First-principles data

monoclinic zirconia, Ni incorporated on the Zr sublattice (NiZr), charge -1, spin 1/2, about C1 symmetry, nucleus: Zr with 7 O at 2.05 to 2.30 Å, 3.8 Å from the atom with the most spin by DD-PBE0 on HSE06 geometries (remark: not checked against measurements) => ⁹¹Zr quadrupole coupling constant C_Q -27.9 MHz
subsurface interstitial B under the Si-terminated tetragonal WSi2(112) surface, 1.2 B atoms/nm², most stable site 2.15 to 4.3 Å deep by rev-vdW-DF2 => lowest of the three vibrational frequencies of B (host atoms fixed) 449 cm-1, frequency ν of the second stiffest of the three localized B modes with the host held fixed 540 cm-1, highest of the three vibrational frequencies of B (host atoms fixed) 691 cm-1
amorphous SiO2 with a surface OH density of 4.1 nm⁻², band of the Hf-O stretch of OH bonded to Hf (the lower in wavenumber of 2 such; one mode per cell) at the reacting site before the step O-H* + O-Hf(OH)3* → (O)2Hf(OH)2* + H2O (earlier: HfCl4 binds at O-H and loses Cl as HCl, then H2O replaces the grafted group's Cl with OH, releasing HCl (three times)), 1.5 nm² cell by rev-vdW-DF2 (remark: such values missed their lab check in r2SCAN+rVV10; one small patch, and a learned potential made the glass) => ν̃_harm 558 cm-1
parallel-plate capacitor of wurtzite-type Zn0.67Mg0.33O(0001) with both Rh(111) plates grounded, 8 cation planes thick, ordered alloy with zigzag chains of the rarer cation, fcc Rh strained to fit the film, abrupt single-domain model by r²SCAN+rVV10 (remark: not checked against measurements) => out-of-plane strain at the film center relative to bulk with the same in-plane lattice parameters 0.1 %, average out-of-plane polar displacement of cations relative to anions in the bulk 0.61 angstrom
β-Si3N4(0001) surface terminated with 6.0 NH2 and 6.0 NH per nm², band of the less bonded N-H stretch of hydrogen-bonded NH2 bonded to Hf and Si (one mode per cell) at the reacting site before the step N-HfCl3* + NH3 → N-HfCl2(NH2)* + HCl (earlier: HfCl4 binds at N-H and loses Cl as HCl), 1.5 nm² cell by r²SCAN+rVV10 (remark: such values missed their lab check in r2SCAN+rVV10) => ν̃_harm 3473 cm-1, vibrational wavenumber in the harmonic approximation with hydrogen exchanged for deuterium 2543 cm-1
InAl3P4 [P-43m], Ca incorporated on the In sublattice (CaIn), an ordered alloy, in the growth that favours it most, with chemical potentials relative to the elements of -2.4 eV for Ca and -0.52 eV for In by r²SCAN with HSE06 band edges (remark: not converged with the cell's size; not checked against measurements) => formation energy (charge 0, Fermi level at VBM) 2.66 eV
Zn vacancy near the buried interface between amorphous HfO2 (top) and amorphous InGaZn4O7 (bottom), 2.2 Å into the amorphous InGaZn4O7 from interface 1 by HISS (remark: one site in one model; a metastable level in HSE06; the defect moves or rebonds away from this site; includes a wider rearrangement of the stack; a lower state of another sort isn't counted; the same calculation in HSE06 missed its lab check) => (+1/0) charge transition level above the VBM of amorphous InGaZn4O7 1.94 eV
alpha-alumina [R-3c], Rh incorporated on the Al sublattice (RhAl), charge -1, spin 1/2, about C1 symmetry, nucleus: Rh with 6 O at 2.03 to 2.21 Å, part of the defect and with the most spin by DD-PBE0 on HSE06 geometries => atomic spin population (Voronoi partitioning) 0.782 electrons
P-3m1 HfS2 doped with 3.1×10^20 cm^-3 V on Hf sites (2.08% substitution), bulk layered crystal, periodic array of neutral dopants, at the undoped r2SCAN+rVV10 lattice, no spin-orbit coupling by TASK on r²SCAN+rVV10 geometries (remark: not checked against measurements) => calculated mean height above the valence band edge of the majority-spin impurity band in the forbidden gap 0.63 eV, calculated lower edge of the majority-spin in-gap impurity band relative to the VBM 0.61 eV, calculated E_top − E_VBM of the majority-spin in-gap impurity band 0.66 eV, in-gap impurity band filling (majority spin) 0.0 %, weight of the majority-spin in-gap impurity states on the V site 80 %, weight of the majority-spin in-gap impurity band on the neighbors of V 12 %
SiH3SiH2 adsorbate on the Si-terminated (111) surface of CoSi2 precovered with 3.4 C₂H₅C₅H₄ per nm², 1.49 nm² cell by optB88-vdW//rev-vdW-DF2 (remark: the same calculation in rev-vdW-DF2 missed its lab check on clean surfaces; the layer has a lower arrangement that the search missed) => reaction energy of formation from gaseous SiH4 and gaseous H2 -0.24 eV
Ge–O bond cleavage in Ge(OH)-OGeOH (a cluster model of GeO) by H2O2 in aqueous solution with the reagent's O–O bond left intact, 3 further explicit waters, etchant at 1 mol/L, associative path by r²SCAN-D4/SMD//B3LYP-D4 (remark: this method missed its lab check; no saddle was found, so a constrained structure stands in for it) => relative Gibbs energy of TS1 (Ge-O formation, 25 °C, separated reactants taken as zero) 26.9 kJ mol⁻¹, Gibbs energy of the third transition state relative to the separated reactants (Ge-O forms and Ge-O breaks, 25 °C) 19.7 kJ/mol
gaseous Sn(vinyl), name: vinyltin by G0W0@ωB97X-D3(BJ)//ωB97X-D3(BJ) (remark: not checked against measurements) => binding energy of occupied level 1, counted from the highest, with levels of like energy grouped 6.7 eV, binding energy of occupied level 2, counted from the highest, with levels of like energy grouped 9.0 eV, binding energy of occupied level 3, counted from the highest, with levels of like energy grouped 9.3 eV, binding energy of occupied level 4, counted from the highest, with levels of like energy grouped 10.4 eV, binding energy of occupied level 5, counted from the highest, with levels of like energy grouped 13.0 eV, binding energy of occupied level 6, counted from the highest, with levels of like energy grouped 13.4 eV
ditungsten carbide (W2C) [P-31m], V_C–O complex, the lowest of the inequivalent C sites, O next to 4 W and 2 C, including the vacancy's formation, O taken from O2 gas, removed C referred to the pure element by r²SCAN+rVV10 on rescaled r²SCAN geometries (remark: not checked against measurements) => solution energy without ZPE correction -1.20 eV, E_sol incl. r2SCAN ZPE -1.14 eV
first transition state in the aqueous cleavage of the W-N bond of WO2(OH)-NHWO2OH (a cluster model of the oxidised surface of a nitride of W) by H2O2 (keeping its O-O bond), 3 further explicit waters, etchant at 1 mol/L, a path on which the metal first binds the new group; at this point: W-O forms by ωB97M-V/SMD//B3LYP-D4 => Wiberg bond order (WBO) of the tungsten–nitrogen bond to the leaving group 0.43, IAO atomic charge at the W centre 2.07 e, leaving-nitrogen IAO charge -0.93 e, forming-bond W–O Wiberg index 0.05
wurtzite AlN [P63mc], S on N's site, charge +1 by HSE06 (partly with r²SCAN force constants) + T-matrix (remark: not checked against measurements; the defect's scattering is probably a little low; a charged defect's resonance can depend on the cell's size) => lowest-lying phonon scattering resonance frequency, phase-shift derived, sharp or broad 5.3 THz
elementary step CH3NC(CH3)NCH* + * → CH3NC(CH3)NC* + H* on Co(0001) by RPBE//rev-vdW-DF2 (remark: not checked against measurements) => ΔE_r (each adsorbed species calculated separately) -0.34 eV
near-interface interstitial H atom in the HfO2-on-GaN(0001) stack, 3.9 Å into the amorphous HfO2 from interface 1, the Ga face, (0001), of GaN against HfO2, bonded to 1 O at charge +1, bonded to 3 Hf at charge -1 by TASK (remark: one site in one model; shallow levels aren't counted; includes a wider rearrangement of the stack) => q (E_VBM ≤ E_F ≤ E_CBM, GaN) 1 e
gas-phase ion-pair formation e⁻ + BMe(NMe2)2 → BMe(NMe2)⁺ + NMe2⁻ + e⁻ by CCSD(T)//ωB97X-D3(BJ) (remark: not checked against measurements) => E_th (thermochemical, 0 K) 9.87 eV
amorphous InGaZnO_x (In/Ga/Zn molar ratio 10/1/1), In atom (neighbours O at 2.11, 2.17, 2.21 and 2.43 Å; H at 1.74 Å; nearest metal Ga at 3.09 Å; 1.74 Å from the defect) at an O vacancy with one H 2.5 Å away (charge -1; as H on metal; the missing O was bonded to 3 In and 1 Ga; the metals nearest to the vacant site are Ga at 1.6 Å, In at 2.1 Å, In at 2.2 Å, In at 2.4 Å and In at 3.6 Å) by HSE06 ΔSCF on r²SCAN geometries (remark: not checked against measurements; a learned potential made the glass; the structure isn't a minimum in HSE06; metals trap two of the electrons, and in HSE06 such forms are almost never as stable as charge +1; without the cell's charged background, about 0.2 eV higher per unit of positive charge) => core-electron binding energy shift ΔCEBE of In 3d from the In mean in the defect-free film 0.25 eV
one Na atom adsorbed on 4% biaxially tensile-strained free-standing pristine monolayer 1H-WSe2, at the transition state for passing through by r²SCAN+rVV10 => out-of-plane distance from the center plane of the sheet 0.06 angstrom, q_Bader(Na) 0.79 e, Hirshfeld-partitioned spin magnetization on Na 0.00 Bohr magnetons, net spin magnetization 1 Bohr magnetons, shortest Na–W interatomic distance 2.52 angstrom, shortest Na–Se interatomic distance 2.52 angstrom
the reaction HCl* → Cl* + H* on Si-terminated Mo3Si(110) precovered with 8.9 Cl per nm², 1.35 nm² cell by optB88-vdW//rev-vdW-DF2 (remark: the same calculation in rev-vdW-DF2 missed its lab check on clean surfaces' barriers; the layer rearranges into a higher form than its reference, and a lower one may exist) => barrier height from the adsorbed reactant to the transition state 1.36 eV, E_TS − E(separately adsorbed products) 1.11 eV, saddle-point energy with respect to the gaseous reactant 1.15 eV
HZO (HfZrO4) [Pc], Ti-C pair (TiHf–CO), polar orthorhombic phase, Hf and Zr in alternate (001) planes, charge +1, spin 1/2, on the O site with 2 Hf and 1 Zr at a mean 2.11 Å, about C1 symmetry, nucleus: O with 2 Hf at 2.12 to 2.24 Å and 2 Zr at 2.15 to 2.24 Å, 4.75 Å from the atom with the most spin by HSE06 (remark: this charge is never the stable one) => net p-electron spin within the atom's projector augmented-wave sphere 0.006 electrons
a-In-Ga-O (cation ratio In:Ga = 1:2), O atom (bonded to 1 In and 2 Ga; 3.58 Å from the defect) at interstitial H (charge +1; as a hydroxyl; nearest metals Ga at 2.4 Å, Ga at 2.5 Å, In at 2.6 Å, Ga at 2.9 Å and In at 3.3 Å) by r²SCAN (remark: such values missed their lab check; a learned potential made the glass; includes a lasting rearrangement of the glass) => C_Q(¹⁷O) 5.01 MHz, quadrupolar asymmetry parameter η_Q 0.52
O-vacancy complex with 2 N in place of 2 neighboring O, near the interface between amorphous HfO2 and the amorphous InGa3Zn2O8 beneath it, 0.7 Å into the amorphous InGa3Zn2O8 from interface 1 by HSE06 (remark: one site in one model; one charge is only metastable; the glass itself may hold the carrier; involves a charge at which two N have bonded as N2 or its anion; the defect moves or rebonds away from this site; a nearby site is lower; a lower state of another sort isn't counted; includes a wider rearrangement of the stack; this method missed its lab check) => (+6/+5) charge transition level above the VBM of amorphous InGa3Zn2O8 2.97 eV
N replacing O, plus added H, near the interface of an amorphous HfO2 layer on amorphous In3GaZn2O8, 2.6 Å into the amorphous In3GaZn2O8 from interface 1 by HSE06 (remark: one site in one model; includes a wider rearrangement of the stack; its depth differs with its charge; the passivant doesn't stay bonded at the defect; a nearby site is lower; a lower state of another sort isn't counted; not checked against measurements) => energy to release H to an interstitial site 6.3 Å into amorphous In3GaZn2O8, Fermi level at the VBM of amorphous In3GaZn2O8 -1.01 eV, energy to release H to an interstitial site 6.3 Å into amorphous In3GaZn2O8, Fermi level at mid-gap of amorphous In3GaZn2O8 -0.94 eV
Si3H8* → SiH3SiH2SiH2* + H* on Ru/Si-terminated RuSi(110) (CsCl-type) with 12.3 O per nm² already adsorbed, 0.97 nm² cell by rev-vdW-DF2 (remark: this method missed its lab check on clean surfaces' barriers; the surface itself rearranges; the layer rearranges into a lower form than its reference; an adsorbed state may be short-lived; it may split as it lands; the layer has a lower arrangement that the search missed; counts from the reactant's rearranged layer; the search may have missed a lower arrangement of the layer; may include a further rebuilding of the surface) => barrier height from the adsorbed reactant to the transition state 0.71 eV
amorphous InGaZnO_x (In/Ga/Zn molar ratio 2/3/1), O atom (bonded to 3 Ga at 1.84 to 1.97 Å), defect-free, quenched sample 4 by LAK on r²SCAN geometries (remark: such values missed their lab check; a learned potential made the glass) => C_Q(¹⁷O) 4.96 MHz
4H-SiC(11-20) with 7.5 HF nm⁻² adsorbed on the initially clean surface, removal of one surface atom as SiF4(g), 1.07 nm² cell by RPBE//r²SCAN+rVV10 (remark: not checked against measurements; an upper bound) => ΔE_removal at the most favorable site found, with any ligands drawn from the surface 8.21 eV
parallel-plate capacitor of wurtzite-type Al0.67Sc0.33N(0001) with both Pt(111) plates grounded, 8 cation planes thick, ordered alloy with zigzag chains of the rarer cation, fcc Pt strained to fit the film, abrupt single-domain model, with Ti in place of the metal of the electrode's first plane at its top interface, polarized toward the top interface by RPBE on r²SCAN+rVV10 geometries (remark: the same calculation in HSE06 missed its lab check; an electrode reconstructed) => φ_Bn at the interface where P points from the electrode into the film 1.50 eV, electron Schottky barrier height with polarization pointing toward the interface 0.71 eV, hole injection barrier at the electrode from which the polarization points away 1.24 eV, hole injection barrier at the electrode to which the polarization points 2.03 eV
gaseous hydrogen cyanide (HCN), C atom (bonded to H and N), isolated molecule by CCSD(T) with a fixed core hole on r²SCAN+rVV10 geometries => C 1s CLS relative to C coordinated to 4 H in an isolated CH4 molecule 2.60 eV
Ge4Se3S [P-1], W at an interstitial site (W_i), an ordered alloy, in the growth that favours it most, with chemical potentials relative to the elements of -1.54 eV for W by r²SCAN+rVV10 with HSE06 band edges (remark: a lower state may be missing; an unsure finite-size correction; not checked against measurements) => formation energy (charge +6, Fermi level at VBM) 4.02 eV, formation energy (charge +5, Fermi level at VBM) 3.54 eV
O3* → O2* + O* step on the (111) facet of Rh precovered with 1.3 hfac per nm², 1.57 nm² cell, hfac: hexafluoroacetylacetonate by harmonic transition-state theory on RPBE//rev-vdW-DF2 (remark: no saddle, as the path falls straight to the products; may be too fast, as any rise to the separated fragments isn't counted; a reactant or product has no intact minimum) => 300 °C reverse rate constant per site at unit coverages, log10(k/s⁻¹) -6.7